Compound & Space group & Case & Functional & Theoretical minimum direct band gap [eV] \\
\hline
Ge5H10N2Te2 & C2/c, no. 15 & 6 GPa & rVV10 & 1.611 \\
BAl6P2As5 & Imm2, no. 44 & ε_biax = -0.5% in the (001) plane & HSE & 1.462 \\